Computed values

| Compound | Symmetry | Case | Theory | Remark | Result |
|---|---|---|---|---|---|
| Be₂SnGeP₄ | I4̄ | point defect C_P | DD-RSH-CAM | - | charge-state transition level (-1/0) referenced to the VBM 0.04 eV; charge-state transition level (-1/0) under the CBM 1.65 eV |
| AgAuTeSe3 | P21/m | P on Se's site, site 2e at 0.4 0.25 0.35 | r2SCAN+rVV10 with HSE06 band edges | - | charge-state transition level (-1/0) referenced to the VBM 0.02 eV; charge-state transition level (-1/0) under the CBM 0.21 eV |
| pyrochlore Y2Ge2O7 | Fd-3m | interstitial H | DD-RSH-CAM | - | charge-state transition level (-1/+1) referenced to the VBM 5.23 eV; charge-state transition level (-1/+1) under the CBM 1.32 eV |
| C8H20Cl4N2Pb | P21/c | N vacancy | DFT-HSE06 | By its imaginary polar vibration the perfect crystal would distort at 0 K, and these numbers are for the undistorted form | charge-state transition level (-1/+1) referenced to the VBM 1.10 eV; charge-state transition level (-1/+1) under the CBM 2.80 eV |
| La4N2Se3 | C2/c | Zr on La's site, site 8f at 0.16 0.42 0.57 | DFT-HSE06 | further charges may be stable | charge-state transition level (0/+1) referenced to the VBM 2.35 eV; charge-state transition level (0/+1) under the CBM 0.04 eV |
| Mg2HgZnS4 | I-42m | S vacancy | r2SCAN with HSE06 band edges | further charges may be stable | charge-state transition level (0/+2) referenced to the VBM 1.28 eV; charge-state transition level (0/+2) under the CBM 1.51 eV |
| BaYAgTe₃ | Cmcm | point defect Mg_Y | r2SCAN+rVV10 with HSE06 band edges | - | charge-state transition level (-1/0) referenced to the VBM 0.02 eV; charge-state transition level (-1/0) under the CBM 1.34 eV |
| wurtzite BeO | - | V_Be-V_Be pair | DFT-r2SCAN | v_Be–v_Be(-3) may not be converged; v_Be–v_Be(-4) may not be converged; v_Be–v_Be can rearrange into a lower defect | charge-state transition level (-4/-3) referenced to the VBM 3.43 eV |
| corundum (Al₂O₃) | - | C_Al-Si_Al pair | DFT-r2SCAN | C_Al–Si_Al(-3) has rearranged away from the named sites; the host may rearrange around C_Al–Si_Al(-3); C_Al–Si_Al(-4) can rearrange into a lower defect; C_Al–Si_Al(-4) has rearranged away from the named sites; the host may rearrange around C_Al–Si_Al(-4); C_Al–Si_Al(-4) may not be converged | charge-state transition level (-4/-3) referenced to the VBM 6.34 eV |
| Hg₄BeSe₅ | I4̄ | point defect V_Se, Wyckoff 2c, x = 0, y = 0.5, z = 0.25 | DD-RSH-CAM | further charges may be stable | charge-state transition level (+1/+2) referenced to the VBM 0.77 eV; charge-state transition level (+1/+2) under the CBM 0.00 eV; charge-state transition level (0/+1) referenced to the VBM 0.77 eV; charge-state transition level (0/+1) under the CBM 0.00 eV |
| LiBa₂ReN₄ | P2₁/m | point defect Li_Ba, at (0.69, 0.25, 0.42) on a 2e lattice site | r2SCAN with HSE06 band edges | further charges may be stable | charge-state transition level (-1/0) referenced to the VBM 0.60 eV; charge-state transition level (-1/0) under the CBM 2.23 eV |
| Zn₃TeSe₂ | Cc | point defect Te_Zn, site 4a: 0.03 0.41 0.02 | DFT-HSE06 | - | charge-state transition level (-2/-1) referenced to the VBM 1.93 eV; charge-state transition level (-2/-1) under the CBM 0.34 eV |